Compound, Method, Remark, Result
"Cl₂/graphene (one molecule, free-standing sheet, one C6 ring missing, 6 rim C replaced by O)", r2SCAN+rVV10, r2SCAN+rVV10 missed its lab check on the few such cases measured, "transition-state energy ETS for crossing the membrane, relative to the free gas 0.41 eV; adsorption energy at the physisorption minimum (negative for binding) -0.273 eV; intrapore well energy relative to the isolated guest 0.141 eV; translocation barrier measured from the physisorption minimum 0.68 eV; barrier from the energy minimum inside the pore to the highest point along the translocation pathway 0.269 eV"
one O₂ molecule on suspended single-layer h-BN with a tetravacancy (one N plus its three neighbors) whose 6 edge atoms are substituted with O, RPBE-D3(0) on r2SCAN+rVV10 geometries, "r2SCAN+rVV10 missed its lab check on the few such cases measured; partly strain, at r2SCAN+rVV10's lattice constant", "transition-state energy ETS for crossing the membrane, relative to the free gas 0.78 eV; translocation barrier measured from the physisorption minimum 0.87 eV"